First-principles data

| crystal | system | theory | remark | O K-edge absorption threshold (taken at a cross-section of 0.25 Mb) [eV] | intensity-weighted mean energy of the O K-edge absorption (528–548 eV) [eV] | E_peak (O K-edge XAS, peak 1 of 3) [eV] | energy position of oxygen K-edge XANES peak 2 of 3 [eV] | O K-edge XANES peak position (peak 3 of 3) [eV] |
|---|---|---|---|---|---|---|---|---|
| amorphous InGaZnO₄ generated with a cooling rate of 3 K/ps | O atom (neighbours Ga at 1.83 Å (which has 4 O), Ga at 1.87 Å (5 O), In at 2.22 Å (5 O); 3.32 Å from the defect) at an O vacancy (charge 0; the missing O was bonded to 2 In and 1 Zn; nearest metals In at 1.8 Å, In at 1.9 Å, Zn at 2.0 Å, Ga at 3.0 Å and Zn at 3.4 Å), 1 eV smearing, energy calibration from the experimental ZnO peak position | LAK with a full core hole on r2SCAN geometries | such values missed their lab check; a learned potential made the glass | 531.76 | 539.07 | 535.3 | 538.4 | 545.7 |